{"formula": "α-cristobalite SiO2(101) with 4.9 single silanols per nm²", "case": "band of the rock of CH3 bonded to N (mixed with the antisymmetric N-C stretch of CH3 bonded to N; the 3rd highest in wavenumber of 3 such; 6 modes per cell) at the reacting site after the step O-H* + HfCp(NMe2)3 → O-Hf(NMe2)3* + CpH, 1.6 nm² cell", "xc": "r2SCAN+rVV10", "remark": "the product may have lower forms", "share of the named motion in the band [%]": 76}